Calculated properties

| Formula | Space group | Case | Theory | Remark | Result |
|---|---|---|---|---|---|
| YSc2Ga3N6 | C2/m | neutral N vacancy (site 1 of 2), 36-atom cell, from the pure elements | r2SCAN+D3(BJ) | - | E_f 3.88 eV |
| Zn6S4SeTe | Cm | neutral Se self-interstitial, 36-atom cell, from the pure elements | DFT (LDA) | doubtful: it includes the strain energy of another functional's geometry | E_f 1.72 eV |
| WNbSSe3 | Pmn21 | Te-for-S substitution, 1 in 4 | HSE06+D3(BJ) | - | density of states within about 0.4 eV of the Fermi energy 0.270 states/eV per atom |
| Ge2SnSi3C6 | P1 | - | DFT-HSE06 | - | theoretical electronic band gap 1.00 eV |